Calculated properties

Crystal & Functional & C-N distance in the transition state (breaking bond) [Å] & Magnitude of the transition state's imaginary frequency (rigid slab) [cm-1] & Net Bader charge on the adsorbate in the transition state [e] & Zero-point correction to the forward barrier [eV] \\
\hline
CH3C(CH3)NCHCH* → CH3C(CH3)N* + C2H2* on Al-terminated Ni2Al3(10-11) & rev-vdW-DF2 & 2.31 & 111 & -2.47 & -0.09 \\